Computed values

hexagonal diamond elemental silicon, -0.75% (0001) biaxial strain
functional: DFT-PBEsol
min. optical phonon freq. at Γ (imag. as negative): 93.76 cm^-1
orientation-averaged phonon thermal conductivity at 300 K: 101.0 W m⁻¹ K⁻¹
300 K lattice thermal conductivity (LTC) transverse to the c axis: 104.7 W m⁻¹ K⁻¹
phonon thermal conductivity along the c-axis at 300 K: 93.66 W m⁻¹ K⁻¹
isotopically pure lattice thermal conductivity κ_pure at 300 K, averaged over x, y and z: 106.0 W m⁻¹ K⁻¹
measured: unstrained Si (Fd-3m): thermal conductivity 150 W/(m K) (bulk); unstrained Si (diamond, Fd-3m): thermal conductivity 1.48 W/(cm K) (300 K), thermal conductivity 1.5 W/(cm K)

tetragonal GdAgGa2Al (space group I-4m2, #119)
functional: DFT-r2SCAN
min. optical phonon freq. at Γ (imag. as negative): 69.34 cm^-1

orthorhombic CaGe (space group Cmcm, #63)
functional: DFT (LDA)
min. optical phonon freq. at Γ (imag. as negative): 92.70 cm^-1

monoclinic In2BiSbTe4 (space group P2/m, #10)
functional: PET-OMAD-S (machine-learned potential)
min. optical phonon freq. at Γ (imag. as negative): 37.29 cm^-1

ScRhTe (space group F-43m), +1.5% biaxial strain in the (001) plane
functional: DFT-r2SCAN
min. optical phonon freq. at Γ (imag. as negative): 160.0 cm^-1

trigonal Zr3Ti2NbN6 (space group P3m1, #156)
functional: MACE-MPA-0 (machine-learned potential)
min. optical phonon freq. at Γ (imag. as negative): 83.59 cm^-1

triclinic Zn4Sn3GeN8 (space group P1, #1), pressurized to 5 GPa
functional: PET-OMat-S+D3(BJ) (machine-learned potential)
min. optical phonon freq. at Γ (imag. as negative): 97.00 cm^-1

tetragonal GaAl2PAs2 (space group I-4m2, #119), uniaxial strain ∥ [001]: +1%
functional: DFT-PBEsol
min. optical phonon freq. at Γ (imag. as negative): 79.87 cm^-1
orientation-averaged phonon thermal conductivity at 300 K: 28.31 W m⁻¹ K⁻¹
300 K lattice thermal conductivity (LTC) transverse to the c axis: 31.32 W m⁻¹ K⁻¹
isotopically pure lattice thermal conductivity κ_pure at 300 K, averaged over x, y and z: 28.71 W m⁻¹ K⁻¹

wurtzite ZnO (space group P63mc)
functional: DFT-PBEsol
min. optical phonon freq. at Γ (imag. as negative): 88.53 cm^-1
orientation-averaged phonon thermal conductivity at 300 K: 45.43 W m⁻¹ K⁻¹
300 K lattice thermal conductivity (LTC) transverse to the c axis: 43.13 W m⁻¹ K⁻¹
phonon thermal conductivity along the c-axis at 300 K: 50.03 W m⁻¹ K⁻¹
isotopically pure lattice thermal conductivity κ_pure at 300 K, averaged over x, y and z: 50.19 W m⁻¹ K⁻¹
measured: thermal conductivity 60 W/(m K) (wurtzite, 300 K), thermal conductivity 60 W/(m K) (wurtzite, in the basal plane), thermal conductivity 54 W/(m K) (single crystal, along c, 300 K)

rhombohedral Ga2N (space group R-3m, #166)
functional: PET-MAD-S 1.6 (machine-learned potential)
min. optical phonon freq. at Γ (imag. as negative): -46.91 cm^-1

rhombohedral Mg2STe (space group R3m, #160)
functional: DFT-PBEsol
min. optical phonon freq. at Γ (imag. as negative): 26.45 cm^-1
ε_∞ (isotropic average): 5.071
directionally averaged long-wavelength refractive index: 2.252
birefringence (n_e − n_o): -0.024

monoclinic Te3SeO8 (space group C2, #5), pressurized to 8 GPa
functional: DFT-PBEsol
min. optical phonon freq. at Γ (imag. as negative): 63.47 cm^-1

rhombohedral Ba2AgCu2 (space group R-3m, #166)
functional: PET-MAD-S 1.6 (machine-learned potential)
min. optical phonon freq. at Γ (imag. as negative): 31.61 cm^-1

cubic HfFeIrGa (space group F-43m, #216)
functional: DFT-r2SCAN
min. optical phonon freq. at Γ (imag. as negative): 181.2 cm^-1

beta-Sn (space group I41/amd), +0.5% uniaxial strain along [001]
functional: DFT-PBEsol
min. optical phonon freq. at Γ (imag. as negative): 43.20 cm^-1

SrInClBr2 (space group P21/m)
functional: MACE-MPA-0 (machine-learned potential)
min. optical phonon freq. at Γ (imag. as negative): 24.86 cm^-1

RbK2TlCl4 (space group P2/m)
functional: SevenNet-l3i5 (machine-learned potential)
min. optical phonon freq. at Γ (imag. as negative): 27.95 cm^-1

cubic ScNbAl4 (space group F-43m, #216)
functional: DFT-PBEsol
min. optical phonon freq. at Γ (imag. as negative): 133.4 cm^-1

CaAuRuSi2 (space group I-4m2)
functional: DFT-HSE06
min. optical phonon freq. at Γ (imag. as negative): 118.1 cm^-1

cubic LiNi7 (space group Fm-3m, #225)
functional: DFT-PBEsol
min. optical phonon freq. at Γ (imag. as negative): 143.4 cm^-1

tetragonal ZrWMo (space group I4mm, #107)
functional: MACE-MPA-0 (machine-learned potential)
min. optical phonon freq. at Γ (imag. as negative): 129.3 cm^-1

MnRh2Al3 (space group P4/mmm), +3% biaxial strain in the (110) plane
functional: DFT-PBEsol
min. optical phonon freq. at Γ (imag. as negative): 103.3 cm^-1

cubic TiAgSn (space group F-43m, #216)
functional: PET-OMat-S (machine-learned potential)
remark: not the ground state
min. optical phonon freq. at Γ (imag. as negative): 157.7 cm^-1

rhombohedral HgZn4SSe4 (space group R3m, #160), +1% (10-10) biaxial strain
functional: Stillinger-Weber (force field)
min. optical phonon freq. at Γ (imag. as negative): 37.08 cm^-1

MoPt (space group P4/mmm)
functional: optB88-vdW
min. optical phonon freq. at Γ (imag. as negative): 125.0 cm^-1

trigonal Si7Ge9 (space group P3m1, #156), uniaxial strain ∥ [0001]: +0.8%
functional: DFT-r2SCAN
min. optical phonon freq. at Γ (imag. as negative): 39.58 cm^-1

SrCaY2Au4Zn4 (space group C2/m), +1.2% biaxial strain in the (001) plane
functional: DFT-r2SCAN
min. optical phonon freq. at Γ (imag. as negative): 44.20 cm^-1

tetragonal Cu3Sc3SiSe8 (space group P-4, #81)
functional: DFT-HSE06
min. optical phonon freq. at Γ (imag. as negative): 39.97 cm^-1

hexagonal Zr2Al (space group P63/mmc, #194), fixed Ti2Al cell
functional: PET-MAD-S 1.6 (machine-learned potential)
min. optical phonon freq. at Γ (imag. as negative): 81.59 cm^-1

Ce4Mn4SiGe3 (space group I4mm), at 5 GPa
functional: DFT-PBEsol
min. optical phonon freq. at Γ (imag. as negative): 68.03 cm^-1

trigonal In4NPAs2 (space group P3m1, #156), biaxially strained by +3% in the (10-10) plane, cell otherwise fixed
functional: DFT-PBEsol
min. optical phonon freq. at Γ (imag. as negative): 35.77 cm^-1

ZrTe2 (space group R-3m)
functional: r2SCAN+D3(BJ)
min. optical phonon freq. at Γ (imag. as negative): 15.42 cm^-1